Calculated properties

compound & space group & system & theory & E$_{surf}$ [J m⁻²] \\
\hline
magnesium iodate(100) slab & No. 4 & - & r²SCAN & 0.5 \\
In2AlSb3 & I-4m2 & (001) surface & r2SCAN+rVV10 & 0.7 \\
SnPbS$_2$(010) slab & No. 31 & - & r2SCAN+rVV10 & 0.3 \\
Ga$_2$Zn$_3$Se$_6$(21-1) slab & No. 5 & - & r²SCAN & 0.5 \\